First-principles data

1. (111) surface of iridium with 25% of its fcc hollows occupied by oxygen in a 2×2 superstructure, surface O atom (bonded to Ir, and to S of the adsorbate; 0.8 Å above the adsorbate-free surface's top heavy atom) beside intact adsorbed SO2, coverage 0.98 per nm²: r²SCAN+rVV10 (remark: a bond of the surface opens) r(O-Ir) 2.08 Å, O–S bond length to the adsorbate 1.54 Å